DFT results

The initial uptake of MoOCl4 with no inhibitor on bare Mo(110) versus α-cristobalite SiO2(101) with 4.9 Cl per nm² (precursor at 10 Pa) was studied in transition-state theory on rev-vdW-DF2//r2SCAN+rVV10 (no better than guessing on published processes) (remark: this method missed its lab check on sticking probabilities; first steps on ideal surfaces, not a film's selectivity; the limits are for a further step that takes 1 s or no time; this approach missed its lab check on selectivity; uptake on Mo(110) may be too high), where its lower limit of log10 of the uptake rate on Mo(110) over that on chlorinated cristobalite (250 °C) equals 15.2, its lower limit of log10 of the uptake rate on Mo(110) over that on chlorinated cristobalite (400 °C) equals 13.0, its lower limit of log10 of the uptake rate on Mo(110) over that on chlorinated cristobalite (550 °C) equals 11.5, its upper limit of log10 of the uptake rate on Mo(110) over that on chlorinated cristobalite (250 °C) equals 17.2, its upper limit of log10 of the uptake rate on Mo(110) over that on chlorinated cristobalite (400 °C) equals 17.3 and its upper limit of log10 of the uptake rate on Mo(110) over that on chlorinated cristobalite (550 °C) equals 17.3.